DFT results

1. triclinic CuMg₄V₂O₁₀ (P1): HSE06 calculated band gap 2.89 eV
2. tetragonal ScNbFe₂SiP (P4/nmm): r²SCAN shear modulus 91 GPa, Young's modulus 228 GPa
3. Bi2O3 (Pnma): G0W0 from r²SCAN (with r²SCAN's spin-orbit coupling added) calculated least direct gap by G0W0 with spin-orbit coupling 4.05 eV, calculated excess of the least direct gap over the band gap by G0W0 with spin-orbit coupling 0.06 eV
4. LiAlTe2 (I-42d): r²SCAN+rVV10 net moment 0.00 μB/atom
5. triclinic LiCr₅Si₈O₂₄ (P1̄): r²SCAN+U+rVV10 density 3.35 g/cm³, energy above competing phases 49 meV/atom
6. rhombohedral Mo₂MnIr₉ (R3̄m): r²SCAN+rVV10 volume 14.2 Å³/atom
7. orthorhombic MgGeO₂ (Pca2₁), spin-unpolarized: r²SCAN density 3.43 g/cm³, cohesive energy 4.81 eV/atom
8. Cs2MnVSe4 (P4222), (101) surface: r²SCAN+rVV10 surface energy 0.45 J/m2
9. monoclinic Mn₂VO₅ (C2/c): r²SCAN+U largest atomic moment 4.11 μB, magnetisation 0.00 T, lead of parallel spins over the best other order -12 meV per magnetic atom
10. monoclinic CaMn₂N₃ (P2/c): r²SCAN net moment 0.00 μB/atom
11. monoclinic CaYMnZrO₆ (Cc): r²SCAN largest atomic moment 3.29 μB, magnetisation 0.39 T, lead of parallel spins over the best other order 3 meV per magnetic atom
12. orthorhombic YFeSi (Pnma): PBEsol bulk modulus 106 GPa
13. cubic Ru₂FeSi (Fm3̄m): r²SCAN density 9.38 g/cm³, energy above competing phases -75 meV/atom, cohesive energy 5.94 eV/atom, states at Fermi level 0.51 per eV per atom
14. triclinic Cu₂SnTaTe₅ (P1): r²SCAN+rVV10 volume 27.8 Å³/atom
15. orthorhombic PbAlF₇ (Imma): r²SCAN shear modulus 21 GPa, Young's modulus 51 GPa
16. trigonal Y₂BO₃N (P3m1): HSE06 calculated least direct gap 4.59 eV
17. zinc-blende GeSi: r²SCAN net moment 0.00 μB/atom
18. Si3N4 (I-42m), (110) surface: r²SCAN (remark: may be polar) surface energy 3.29 J/m2; vs experiment: Si3N4 (phase not stated): mean surface energy = 1.8 J/m² (powder, clean, not oxidised)
19. orthorhombic ZnGaN₂ (Pna2₁): r²SCAN (remark: the magnetic order is undecided) largest atomic moment 0.17 μB, magnetisation 0.11 T, size of the spin polarisation at Fermi level 24 %, lead of parallel spins over the best other order 2 meV per magnetic atom
20. orthorhombic MgCdS₂ (Pna2₁): r²SCAN+rVV10 bulk modulus 62 GPa
21. cubic MnBe (Pm3̄m): r²SCAN energy of formation -0.14 eV/atom
22. triclinic TcCCl₇ (P1̄): r²SCAN+rVV10 calculated band gap 0.13 eV
23. rhombohedral MoBe₃ (R3̄m): r²SCAN calculated band gap 0.00 eV
24. monoclinic Sr₂CuNiCoFeN₄ (P2): r²SCAN energy of formation -0.36 eV/atom